Relaxed structures from a DFT study of Cu on In's site at the P core of the Lomer edge dislocation in InP (F-43m)

They can include metastable forms and reference structures, such as a clean host or a free molecule. Learned potentials proposed many of the starting structures, and made any amorphous part.

The defect in the dipole's cell (CuIn279P280), relaxed in r2SCAN:
560
Lattice="20.6708 -20.9767 -2.0937 20.6722 20.9767 2.0832 0 0 16.707" pbc="T T T"
In 20.701 -18.76 -0.005
P 22.859 -17.255 -0.006
P 18.726 -17.208 -0.006
In 21.26 -12.77 -0.007
In 25.398 -12.799 -0.009
In 17.205 -12.65 -0.006
In 13.12 -12.461 -0.009
P 23.346 -11.26 -0.008
P 27.554 -11.342 -0.008
P 19.278 -11.2 -0.006
P 11.002 -11.119 -0.01
P 15.223 -11.108 -0.007
In 8.938 -6.939 0.003
In 13.101 -6.942 0.002
In 17.191 -6.832 -0.006
In 21.209 -6.732 -0.006
In 25.363 -6.725 -0.008
In 29.581 -6.641 -0.008
In 33.797 -6.641 -0.01
P 11.021 -5.572 0.024
P 6.936 -5.432 -0.002
P 15.104 -5.436 -0.003
P 19.125 -5.226 -0.005
P 23.241 -5.215 -0.009
P 27.417 -5.168 -0.009
P 35.971 -5.173 -0.01
P 31.689 -5.051 -0.012
In 9.658 -1.2 0.036
In 12.393 -1.201 0.035
In 1.564 -0.763 0.001
In 5.721 -0.84 0.006
In 16.334 -0.838 0.003
In 20.499 -0.752 -0.009
In 24.756 -0.656 -0.043
In 38.694 -0.732 -0.011
In 28.862 -0.605 -0.009
In 34.403 -0.641 -0.012
In 26.128 2.206 2.005
P 20.23 -20.206 2.083
In 23.123 -15.778 2.082
In 19.002 -15.743 2.083
P 25.28 -14.307 2.082
P 21.109 -14.245 2.083
P 17.116 -14.082 2.083
In 19.298 -9.751 2.082
In 23.367 -9.755 2.081
In 27.549 -9.789 2.08
In 11.012 -9.713 2.079
In 15.22 -9.707 2.084
P 8.914 -8.339 2.09
P 13.117 -8.346 2.087
P 17.266 -8.255 2.082
P 25.451 -8.25 2.08
P 21.315 -8.215 2.081
P 29.623 -8.202 2.08
In 11.023 -4.138 2.095
In 7.058 -4.016 2.089
In 14.989 -4.018 2.088
In 18.911 -3.759 2.083
In 23.043 -3.709 2.069
In 36.117 -3.658 2.078
In 27.269 -3.647 2.079
In 31.671 -3.496 2.075
P 9.075 -2.586 2.094
P 12.971 -2.587 2.094
P 5.255 -2.277 2.089
P 16.793 -2.28 2.086
P 20.889 -2.214 2.078
P 25.069 -2.171 2.053
P 38.338 -2.205 2.078
P 29.359 -2.098 2.066
P 34.016 -2.114 2.077
In 8.51 2.024 2.093
In 13.548 2.023 2.092
In 4.211 2.189 2.09
In 17.849 2.19 2.086
In 22.041 2.222 2.078
In 37.279 2.251 2.078
In 29.909 2.756 2.069
In 33.463 2.755 2.075
P 11.026 3.218 2.087
P 6.461 3.618 2.087
P 15.593 3.616 2.085
P 19.869 3.72 2.081
P 24.017 3.762 2.064
P 27.802 4.066 2.077
P 35.572 4.071 2.079
P 31.69 4.47 2.079
In 8.946 8.021 2.087
In 13.106 8.019 2.085
In 17.327 8.172 2.08
In 21.468 8.186 2.072
In 25.505 8.31 2.073
In 29.562 8.495 2.065
P 11.026 9.612 2.085
P 15.169 9.631 2.083
P 19.381 9.706 2.08
P 23.438 9.772 2.08
P 27.477 9.869 2.079
In 25.525 14.142 2.08
In 17.357 14.242 2.084
In 21.514 14.234 2.082
P 19.481 15.753 2.083
P 23.592 15.75 2.083
In 20.702 -18.76 4.171
P 22.86 -17.255 4.171
P 18.728 -17.208 4.171
In 21.263 -12.768 4.171
In 25.398 -12.798 4.171
In 17.212 -12.65 4.173
In 13.129 -12.455 4.173
P 23.348 -11.258 4.171
P 27.554 -11.341 4.17
P 19.282 -11.196 4.173
P 11.016 -11.105 4.174
P 15.233 -11.107 4.173
In 8.946 -6.93 4.174
In 13.092 -6.936 4.173
In 17.192 -6.834 4.171
In 21.214 -6.728 4.166
In 25.361 -6.726 4.168
In 29.583 -6.644 4.168
In 33.8 -6.645 4.167
P 11.021 -5.552 4.175
P 6.934 -5.438 4.174
P 15.106 -5.443 4.173
P 19.127 -5.227 4.17
P 23.246 -5.207 4.16
P 27.417 -5.169 4.166
P 35.973 -5.174 4.167
P 31.693 -5.055 4.165
In 9.655 -1.218 4.175
In 12.393 -1.217 4.174
In 1.565 -0.764 4.176
In 5.723 -0.839 4.175
In 16.331 -0.84 4.172
In 20.494 -0.76 4.169
In 24.71 -0.728 4.162
In 38.697 -0.734 4.166
In 28.962 -0.648 4.164
In 34.41 -0.646 4.166
P 7.938 0.621 4.175
P 14.113 0.619 4.173
P 3.753 0.741 4.176
P 18.299 0.739 4.172
P 22.498 0.771 4.169
P 26.715 0.838 4.156
P 36.685 0.83 4.167
P 30.575 1.377 4.165
P 32.808 1.379 4.168
In 11.026 4.818 4.174
In 6.656 5.115 4.175
In 15.398 5.112 4.173
In 19.604 5.193 4.169
In 23.725 5.212 4.153
In 27.692 5.492 4.162
In 35.687 5.505 4.167
In 31.688 5.82 4.167
P 13.129 6.45 4.173
P 8.922 6.452 4.174
P 17.443 6.666 4.172
P 21.619 6.722 4.169
P 25.598 6.891 4.169
P 29.582 7.128 4.168
P 33.794 7.133 4.168
In 11.024 11.178 4.173
In 15.169 11.184 4.171
In 19.356 11.209 4.169
In 23.42 11.216 4.167
In 27.489 11.265 4.169
P 17.27 12.72 4.171
P 25.446 12.722 4.168
P 13.096 12.776 4.171
P 21.404 12.756 4.17
In 19.696 17.239 4.172
In 23.814 17.212 4.172
P 21.834 18.758 4.171
P 20.231 -20.206 6.259
In 23.124 -15.779 6.259
In 19.002 -15.743 6.26
P 25.284 -14.31 6.26
P 21.11 -14.246 6.26
P 17.117 -14.082 6.262
In 23.366 -9.753 6.259
In 27.549 -9.788 6.258
In 11.012 -9.713 6.269
In 15.222 -9.707 6.261
In 19.302 -9.746 6.262
P 8.914 -8.34 6.258
P 13.118 -8.346 6.26
P 17.268 -8.253 6.263
P 21.318 -8.207 6.26
P 25.451 -8.248 6.258
P 29.623 -8.201 6.257
In 11.023 -4.135 6.254
In 7.058 -4.016 6.259
In 14.988 -4.019 6.258
In 18.909 -3.761 6.258
In 23.03 -3.73 6.258
In 27.269 -3.657 6.257
In 36.12 -3.66 6.256
In 31.684 -3.508 6.257
P 9.074 -2.585 6.255
P 12.972 -2.587 6.253
P 5.254 -2.277 6.261
P 16.792 -2.281 6.259
P 20.888 -2.217 6.259
P 25.056 -2.199 6.258
P 38.34 -2.206 6.255
P 29.369 -2.112 6.257
P 34.02 -2.115 6.256
In 8.509 2.023 6.257
In 13.547 2.021 6.256
In 4.212 2.189 6.262
In 17.846 2.187 6.258
In 22.03 2.213 6.259
In 26.115 2.241 6.258
In 37.281 2.251 6.255
In 29.916 2.752 6.257
In 33.467 2.758 6.257
P 11.025 3.217 6.261
P 6.461 3.618 6.263
P 15.591 3.616 6.261
P 19.866 3.719 6.26
P 24 3.767 6.259
P 27.813 4.071 6.258
P 35.576 4.072 6.256
P 31.692 4.471 6.257
In 8.946 8.022 6.262
In 13.105 8.02 6.261
In 17.324 8.173 6.262
In 21.462 8.193 6.26
In 25.502 8.315 6.258
In 29.578 8.516 6.258
P 11.025 9.613 6.262
P 15.166 9.633 6.261
P 19.376 9.71 6.261
P 23.435 9.775 6.259
P 27.477 9.867 6.258
In 25.526 14.139 6.258
In 17.358 14.24 6.261
In 21.513 14.232 6.259
P 23.591 15.747 6.259
P 19.48 15.752 6.26
In 20.703 -18.76 8.347
P 22.863 -17.256 8.347
P 18.728 -17.209 8.348
In 21.261 -12.77 8.349
In 25.398 -12.798 8.347
In 17.206 -12.649 8.35
P 23.346 -11.259 8.347
P 27.554 -11.342 8.346
P 19.279 -11.198 8.348
In 8.938 -6.94 8.345
In 13.102 -6.942 8.344
In 25.361 -6.726 8.348
In 29.583 -6.643 8.347
In 33.8 -6.645 8.346
P 11.021 -5.573 8.323
P 19.126 -5.223 8.35
P 27.417 -5.169 8.348
P 35.973 -5.173 8.345
P 31.693 -5.055 8.349
In 9.658 -1.198 8.312
In 12.395 -1.201 8.311
In 5.722 -0.84 8.345
In 16.333 -0.841 8.342
In 20.494 -0.759 8.348
In 38.697 -0.734 8.343
In 34.411 -0.646 8.346
P 7.935 0.627 8.348
P 14.117 0.624 8.346
P 18.298 0.74 8.348
P 22.497 0.771 8.35
P 36.686 0.83 8.343
P 30.575 1.377 8.349
P 32.808 1.379 8.346
In 11.026 4.823 8.342
In 35.687 5.504 8.346
In 31.688 5.82 8.347
P 13.129 6.451 8.35
P 25.597 6.89 8.348
P 29.582 7.128 8.347
P 33.794 7.132 8.345
In 27.489 11.265 8.347
P 25.446 12.722 8.348
P 21.404 12.756 8.349
In 19.697 17.238 8.348
In 23.814 17.211 8.346
P 21.835 18.758 8.347
In 13.12 -12.46 8.354
P 11.002 -11.119 8.358
P 15.224 -11.108 8.352
In 17.193 -6.83 8.351
In 21.213 -6.727 8.352
P 6.937 -5.433 8.35
P 15.105 -5.436 8.35
P 23.245 -5.207 8.357
In 1.566 -0.763 8.351
In 24.709 -0.728 8.354
In 28.961 -0.648 8.351
P 3.755 0.742 8.351
P 26.715 0.838 8.361
In 6.66 5.109 8.353
In 15.394 5.107 8.351
In 19.602 5.193 8.351
In 23.724 5.212 8.365
In 27.692 5.492 8.354
P 8.922 6.453 8.35
P 17.439 6.663 8.351
P 21.617 6.721 8.351
In 11.024 11.178 8.351
In 15.169 11.184 8.351
In 19.356 11.21 8.352
In 23.42 11.216 8.35
P 17.27 12.72 8.35
P 13.097 12.776 8.351
P 20.235 -20.206 10.436
In 23.122 -15.78 10.436
In 18.997 -15.744 10.437
P 25.282 -14.311 10.435
P 21.107 -14.248 10.436
P 17.109 -14.084 10.438
In 19.298 -9.751 10.437
In 23.366 -9.754 10.436
In 27.549 -9.789 10.435
In 11.013 -9.71 10.439
In 15.219 -9.704 10.438
P 8.916 -8.334 10.438
P 13.116 -8.339 10.437
P 17.266 -8.254 10.438
P 25.451 -8.25 10.436
P 21.314 -8.214 10.436
P 29.622 -8.201 10.435
In 11.023 -4.199 10.414
In 7.047 -4.021 10.441
In 15.002 -4.022 10.441
In 18.908 -3.759 10.438
In 23.039 -3.709 10.448
In 36.118 -3.657 10.434
In 27.267 -3.647 10.436
In 31.671 -3.496 10.438
P 9.103 -2.608 10.382
P 12.945 -2.611 10.383
P 5.263 -2.268 10.441
P 16.786 -2.27 10.44
P 20.884 -2.211 10.441
P 38.341 -2.204 10.433
P 29.358 -2.098 10.449
P 34.017 -2.113 10.435
In 8.528 2.021 10.428
In 13.529 2.02 10.426
In 4.218 2.191 10.436
In 17.842 2.192 10.432
In 22.037 2.222 10.441
In 37.28 2.251 10.432
In 29.909 2.755 10.446
In 33.463 2.755 10.439
P 11.026 3.226 10.434
P 6.473 3.61 10.443
P 15.581 3.608 10.442
P 19.865 3.719 10.439
P 27.801 4.064 10.439
P 35.572 4.07 10.433
P 31.69 4.469 10.434
In 8.947 8.022 10.439
In 13.105 8.019 10.439
In 17.327 8.172 10.44
In 21.467 8.185 10.448
In 25.504 8.31 10.444
P 11.026 9.613 10.439
P 15.168 9.632 10.439
P 19.38 9.707 10.44
P 23.437 9.772 10.438
P 27.477 9.868 10.438
In 25.526 14.142 10.437
In 17.358 14.242 10.438
In 21.514 14.234 10.438
P 19.481 15.753 10.438
P 23.593 15.751 10.436
P 25.065 -2.172 10.463
In 26.126 2.205 10.513
P 24.015 3.761 10.455
In 29.561 8.494 10.451
In 20.692 -18.758 12.526
P 22.857 -17.257 12.524
P 18.712 -17.21 12.525
In 21.261 -12.771 12.524
In 25.398 -12.798 12.523
In 17.206 -12.651 12.526
In 13.123 -12.457 12.526
P 23.346 -11.26 12.523
P 27.554 -11.343 12.523
P 19.279 -11.2 12.525
P 11.008 -11.111 12.527
P 15.226 -11.106 12.526
In 8.944 -6.939 12.528
In 13.095 -6.941 12.527
In 17.192 -6.832 12.526
In 21.209 -6.732 12.524
In 25.362 -6.725 12.524
In 29.581 -6.641 12.522
In 33.797 -6.641 12.523
P 11.02 -5.556 12.528
P 6.941 -5.433 12.528
P 15.101 -5.437 12.527
P 19.123 -5.225 12.526
P 23.24 -5.215 12.526
P 27.417 -5.168 12.523
P 35.972 -5.172 12.522
P 31.689 -5.051 12.526
In 9.537 -1.369 12.526
In 12.514 -1.367 12.526
In 1.572 -0.763 12.53
In 5.73 -0.834 12.529
In 16.326 -0.833 12.528
In 20.492 -0.752 12.531
In 38.697 -0.731 12.521
In 28.86 -0.605 12.523
In 34.404 -0.641 12.524
P 7.996 0.613 12.528
P 14.058 0.611 12.526
P 3.765 0.749 12.529
P 18.29 0.747 12.525
P 22.497 0.773 12.525
P 36.684 0.829 12.519
P 30.56 1.361 12.522
P 32.793 1.377 12.523
In 11.028 4.823 12.528
In 6.66 5.112 12.529
In 15.399 5.108 12.529
In 19.614 5.192 12.534
In 35.68 5.503 12.522
In 31.671 5.813 12.528
P 13.131 6.45 12.528
P 8.924 6.452 12.528
P 17.446 6.661 12.528
P 21.635 6.709 12.533
P 25.595 6.88 12.525
P 29.548 7.094 12.537
P 33.78 7.124 12.526
In 11.024 11.178 12.528
In 15.169 11.184 12.527
In 19.356 11.212 12.526
In 23.421 11.215 12.527
In 27.491 11.268 12.525
P 17.269 12.721 12.527
P 25.446 12.723 12.524
P 13.096 12.776 12.529
P 21.406 12.757 12.525
In 19.699 17.24 12.526
In 23.818 17.212 12.524
P 21.84 18.761 12.525
In 24.752 -0.657 12.557
In 23.739 5.173 12.595
In 27.66 5.43 12.576
P 26.706 0.962 12.696
P 20.228 -20.206 14.614
In 23.121 -15.78 14.612
In 18.996 -15.744 14.612
P 25.282 -14.312 14.61
P 21.106 -14.248 14.612
P 17.109 -14.084 14.613
In 19.298 -9.751 14.613
In 23.366 -9.754 14.612
In 27.55 -9.788 14.611
In 11.013 -9.71 14.616
In 15.218 -9.705 14.614
P 8.916 -8.334 14.618
P 13.116 -8.339 14.617
P 17.266 -8.254 14.613
P 25.451 -8.25 14.611
P 21.314 -8.214 14.612
P 29.622 -8.201 14.611
In 11.022 -4.197 14.64
In 7.046 -4.02 14.615
In 15.001 -4.022 14.613
In 18.905 -3.76 14.614
In 23.033 -3.719 14.612
In 36.115 -3.657 14.61
In 27.273 -3.644 14.611
In 31.654 -3.485 14.61
P 5.261 -2.267 14.617
P 16.785 -2.271 14.615
P 20.882 -2.216 14.613
P 25.059 -2.196 14.611
P 38.34 -2.205 14.608
P 29.35 -2.081 14.611
P 34.013 -2.115 14.61
In 8.53 2.021 14.629
In 13.542 2.021 14.628
In 4.214 2.191 14.623
In 17.879 2.194 14.619
In 22.142 2.243 14.613
Cu 26.111 2.247 14.613
In 37.256 2.256 14.609
In 29.821 2.715 14.611
In 33.414 2.77 14.61
P 11.031 3.226 14.621
P 6.472 3.609 14.613
P 15.601 3.605 14.612
P 19.918 3.713 14.614
P 24.223 3.676 14.613
P 27.639 3.911 14.612
P 35.537 4.07 14.609
P 31.602 4.452 14.61
In 8.947 8.022 14.617
In 13.105 8.019 14.616
In 17.326 8.173 14.614
In 21.462 8.189 14.613
In 25.508 8.308 14.612
In 29.571 8.504 14.611
P 11.026 9.613 14.616
P 15.167 9.632 14.615
P 19.377 9.71 14.614
P 23.438 9.77 14.612
P 27.479 9.87 14.611
In 25.525 14.142 14.612
In 17.358 14.243 14.615
In 21.514 14.233 14.613
P 19.482 15.754 14.614
P 23.594 15.752 14.613
P 9.102 -2.607 14.671
P 12.944 -2.609 14.669
P 26.71 0.964 16.528
In 23.741 5.173 16.631
In 27.662 5.431 16.648
P 7.936 0.626 16.71
P 14.116 0.623 16.709
P 3.754 0.743 16.708
P 18.302 0.74 16.705
P 22.504 0.773 16.701
P 36.681 0.83 16.698
P 30.561 1.361 16.7
P 32.793 1.377 16.697
In 11.028 4.823 16.712
In 6.659 5.109 16.704
In 15.4 5.106 16.7
In 19.616 5.193 16.694
In 35.68 5.502 16.696
In 31.672 5.813 16.692
P 13.133 6.449 16.704
P 8.922 6.452 16.705
P 17.447 6.66 16.699
P 21.636 6.71 16.694
P 25.597 6.881 16.698
P 29.549 7.095 16.685
P 33.781 7.124 16.693
In 11.023 11.179 16.704
In 15.169 11.185 16.703
In 19.356 11.212 16.702
In 23.421 11.215 16.698
In 27.491 11.268 16.698
P 17.269 12.721 16.703
P 25.446 12.723 16.699
P 13.096 12.776 16.704
P 21.406 12.756 16.701
In 19.698 17.24 16.702
In 23.818 17.212 16.702
P 21.84 18.76 16.702
